{"compound": "antiferrodistortive strontium titanate", "system": "oxygen vacancy next to a strontium vacancy, charge +1, spin 1/2, on the O site with 4 Sr and 2 Ti at a mean 2.49 Å, about C1 symmetry, nucleus: Ti with 6 O at 1.80 to 2.30 Å, 2.3 Å from the atom with the most spin", "method": "HSE06", "remark": "this charge is never the stable one; some of the distortion may be the host's own", "principal value of A(⁴⁷Ti) with the smallest magnitude [MHz]": 0.24, "⁴⁷Ti principal hyperfine coupling constant (intermediate in magnitude) [MHz]": 1.24, "principal value of A(⁴⁷Ti) with the largest magnitude [MHz]": 1.33, "core-polarization contribution to the ⁴⁷Ti isotropic hyperfine coupling [MHz]": -0.25}